1. rhombohedral perovskite LAO, vacant La site, charge -3, atom: Al with 6 O at 1.86 to 1.94 Å, 3.2 Å from the defect: HSE06 ΔSCF on r2SCAN geometries (remark: such values missed their lab check, which had only other elements) E_B(Al 2p) − E_B(Al 2p, perfect crystal) -0.32 eV
2. 12.3 N atoms per nm² between two hcp Ru(0001) crystals, sequence from the lowest layer up, close-packed atomic rows parallel to each other: RPBE (remark: the same calculation in r2SCAN missed its lab check; an idealized interface) separation energy per unit area at the weakest plane 1.54 J/m²
3. reaction [Ru(H2O)6]³⁺ + C6H4N3⁻ ⇌ [Ru(C6H5N3)(OH)(H2O)4]²⁺ + H2O in aqueous solution, ligand, in any protonation state: benzotriazole: PBE0-D3(BJ)/SMD//B3LYP-D4 with no outer waters (remark: the same calculation in ωB97M-V/SMD missed its lab check; the method's mean absolute error on like measurements is 8.8 log units) log K for binding at 25 °C 28.1
4. (0001) surface of β-Si3N4 covered by 6.0 NH2 and 6.0 NH per nm², reaction N-Hf(NH2)2(NEtMe)* + NH3 → N-Hf(NH2)3* + HNEtMe (co-reactant's ligand exchange; following N-H* + Hf(NEtMe)4 → N-Hf(NEtMe)3* + HNEtMe and then N-Hf(NEtMe)3* + NH3 → N-Hf(NH2)(NEtMe)2* + HNEtMe and then N-Hf(NH2)(NEtMe)2* + NH3 → N-Hf(NH2)2(NEtMe)* + HNEtMe; the grafted Hf is bonded to one NH and one NH2 of the surface), 1.50 nm² surface cell: rev-vdW-DF2//r2SCAN+rVV10 (remark: r2SCAN+rVV10 missed its lab check on barriers) energy barrier measured from the adsorbed state 0.80 eV, TS energy vs. separated reactants 0.27 eV, activation energy of the reverse reaction starting from the adsorbed products 0.35 eV, overall energy barrier including desorption (largest rise from any state to a later one) 0.80 eV
5. the aqueous conversion of [Sn(C2H8N2)(H2O)2]²⁺ (distorted seesaw, singlet, ligand bound by 2 amine N) to [Sn(C2H9N2)(OH)(H2O)2]²⁺ (seesaw, singlet, ligand bound by 1 amine N, protonated at amine N), balanced by liquid water; ligand, in any protonation state: ethylenediamine: r2SCAN-D4/SMD//B3LYP-D4 with no outer waters (remark: not checked against measurements) change in standard Gibbs free energy at 25 °C 6.0 kJ mol⁻¹
6. reaction Mo(NH2)(Cp)* → MoCp(NH)* + H* on Mo/N-terminated β-Mo2N(001): rev-vdW-DF2 (remark: this method missed its lab check) E_TS − E_IS, with the adsorbed reactant as initial state 0.96 eV
7. gas-phase dissociation Ru(chd)(CO) → Ru(chd) + CO, chd: 1,3-cyclohexadiene: ωB97M-V//ωB97X-D3(BJ) (remark: not checked against measurements; far from the other functionals) bond strength (BDE, 0 K) 2.11 eV
8. a-In-Zn-O (cation ratio In:Zn = 2:1), O atom (bonded to 4 In; 3.45 Å from the defect) at an O vacancy holding one H (charge -1; as H on metal; the missing O was bonded to 3 In; nearest metals In at 1.5 Å, In at 2.1 Å, In at 2.4 Å, Zn at 2.4 Å and In at 3.6 Å): HSE06 on r2SCAN geometries (remark: such values missed their lab check; a learned potential made the glass; it may ionize in a larger cell; metals trap two of the electrons, and in HSE06 such forms are almost never as stable as charge +1; includes a lasting rearrangement of the glass) ¹⁷O NMR quadrupolar coupling parameter C_Q -1.78 MHz
9. SiC (silicon carbide) (space group P63mc), H_i at the 90° C-core Shockley partial in the basal plane, 4H polytype, Burgers vector 1/3⟨1-100⟩, line along ⟨11-20⟩, glide plane (0001), core structure: glide set, with the single-period reconstruction, one defect per 12.3 Å of line: HSE06 on r2SCAN geometries (remark: the same calculation in r2SCAN missed its lab check in Si; the clean core has a lower form, which was corrected for) defect–dislocation binding energy at midgap E_F, q = 0 at the core and q = +1 in the bulk, positive for attraction 1.92 eV, defect–dislocation binding energy for q = -1, positive for attraction 1.87 eV
10. antiparallel two-layer stack whose upper PtSe2 layer glides over the lower ZrS2 layer from AbC AcB to AbC BaC stacking order, atomic planes listed from the bottom, A/B/C for anions, layers strained to share one in-plane unit cell: HSE06-D3(BJ) on r2SCAN+rVV10 geometries (remark: not checked against measurements) change in the electrostatic potential step (top vacuum minus bottom vacuum) -84.6 mV, switchable out-of-plane polarization P_2D (half the absolute change in dipole per area) 0.374 pC/m
11. InGaZnO4 with an amorphous structure, O atom (bonded to 2 Ga and 1 Zn; to 1 In, 2 Ga and 1 Zn without the defect; 3.83 Å from the defect) at interstitial H (charge -1; as a hydroxyl; nearest metals Ga at 2.4 Å, Ga at 2.5 Å, Zn at 2.8 Å, Ga at 2.9 Å and Ga at 3.1 Å): LAK on r2SCAN geometries (remark: such values missed their lab check; a learned potential made the glass; metals trap two of the electrons, and in HSE06 such forms are almost never as stable as charge +1) ¹⁷O NMR quadrupolar coupling parameter C_Q 4.76 MHz
12. rock salt AlN with Mg on 25% of the cation sites and Ta on 12.5% of the cation sites, stress-free, one quasi-random Al30Mg12Ta6N48 cell: DFT (PBEsol) (remark: the same calculation in r2SCAN+rVV10 missed its lab check) energy difference from the wurtzite phase, E − E_wurtzite 30.5 meV per formula unit